- AB-type thermal ALD of Ir on the Ir(111) surface (A = Ir(hfac)(CO)2, B = H2O), doses: 10 Pa for 2 s then 100 Pa for 10 s, with 5 s purges, hfac: hexafluoroacetylacetonate: a mean-field microkinetic model on optB88-vdW//rev-vdW-DF2 (worse than guessing on published processes) (remark: this model missed its lab check; the model has no sink for the precursor's carbon, so any that stays limits growth; self-limited growth, with solid C favoured) net Ir atom uptake per ALD cycle at 100 °C 0.17 atoms/nm²